First-principles data

- Pb2ZrTiO6 (P4/mmm): r2SCAN meta-GGA (remark: doubtful) electron effective mass 0.82 m_e
- CsNa2AsO4 (I-42m): HSE06 hybrid DFT electron effective mass 0.42 m_e
- Mg2TiS4 (P-3m1): GGA-PBEsol electron effective mass 0.62 m_e
- alpha-KrF2, at 2 GPa: vdW-DF2 electron effective mass 0.92 m_e